Task: estimate the LAK result for CoSiP2 in C2.
Answer: density of electronic states g(E) within roughly 0.4 eV on either side of the Fermi level 0.478 states/eV per atom

Q: What does r2SCAN meta-GGA give for Lu2ScF9 in R-3?
A: The ρ_calc is 5.938 g/cc, the nearest-neighbor distance averaged over all atoms is 2.141 angstrom, the unit-cell edge length a is 6.605 angstrom, the cell parameter along the c axis is 12.57 angstrom, the mean separation ⟨d⟩ between lutetium and its 8 closest neighbors is 2.235 angstrom and the mean separation ⟨d⟩ between scandium and its 8 closest neighbors is 2.166 angstrom.

Task: estimate the r2SCAN meta-GGA result for ordered GeS0.5Se0.5 in I-42d, tetragonal.
Answer: density of electronic states g(E) within roughly 0.2 eV on either side of the Fermi level 0.345 states/eV per atom

Q: What does SevenNet-l3i5+D3(BJ) (machine-learned potential) give for AgSnCl3 in P1?
A: The formation energy is -0.83 eV/atom.

Q: What does r2SCAN meta-GGA give for Mg2PSb3 in Cmc21?
A: The average volume per atom is 31.2 Å^3/atom.

Q: What does optB88-vdW give for MgAu2SiTe4 in I-42m, tetragonal?
A: The average volume per atom is 31.7 Å^3/atom.

Task: estimate the optB86b-vdW result for Cs2SrZn2Se3S in Cm, monoclinic (remark: doubtful: it includes the strain energy of another functional's geometry).
Answer: formation energy -1.28 eV/atom

Task: estimate the vdW-DF-C09 result for RbLiZnF6 in P312, trigonal.
Answer: average volume per atom 15.4 Å^3/atom

Task: estimate the r2SCAN meta-GGA result for BaSrZn2Sn2 in P-3m1, trigonal.
Answer: average volume per atom 29.9 Å^3/atom

Task: estimate the BLYP result for PdAuCuIn in Pmmm, orthorhombic.
Answer: density of electronic states g(E) within roughly 0.2 eV on either side of the Fermi level 0.415 states/eV per atom and average vF 7.313 10⁵ m/s

Task: estimate the r2SCAN meta-GGA result for Cu2ZnSiS4 (copper zinc silicon sulfide) in Pc, monoclinic (biaxially strained by +1.2% in the (100) plane).
Answer: longest Cu–neighbour distance in the first coordination sphere 2.347 angstrom and perpendicular strain ε⊥ along the (100) normal -1.073 %

Q: What does DFT (PBEsol) give for Ce2O2Se (cerium oxyselenide) in P-3m1, trigonal (fixed Yb2O2Se cell)?
A: The nearest-neighbor distance averaged over all atoms is 2.377 angstrom and the ⟨dNN⟩ (Ce site, 4-fold coordination) is 2.271 angstrom.